Compound & Space group & Case & Theory & Remark & Sb 3d BE shift referenced to the antimony-on-silicon defect with charge +1 [eV] \\
\hline
diamond cubic Si & Fd-3m & Sb on Si's site next to interstitial H, charge 0, atom: Sb with 4 Si at 2.56 to 2.88 Å, part of the defect & HSE06 ΔSCF on r2SCAN geometries & such values missed their lab check, which had only other elements; one k-point can split like atoms by about 0.3 eV & -0.90 \\